DFT results

[RPBE] diffusion of the pair of substitutional Ti and a vacancy on Ni sites along the Σ5 (210)[001] symmetric tilt grain boundary in CsCl-type NiAl (remark: not checked against measurements; the defect's lowest form includes an antisite, and might come apart): defect segregation energy, E_seg, from the NiAl bulk to the boundary (negative for attraction) = -1.22 eV